Simulation summary

Formula, Space group, Case, Method, Cubic anharmonic force as a percentage of the harmonic force at classical thermal displacements, 4ph percentage of the scattering rate of heat-carrying modes, Coherences' conductivity κC as a percentage of total lattice thermal conductivity
WGe2, Pnma, at 300 K, DFT-r2SCAN, 12, 4, 1
tetragonal Ba4As2S, I-42d, temperature: 300 K, r2SCAN+rVV10, 19, 10, 18
rhombohedral LaAl3B4O12, R32, temperature: 600 K, DFT-r2SCAN, 16, 15, 20
Sr2YAlS5, Cmc21, at 300 K, DFT-r2SCAN, 19, 10, 7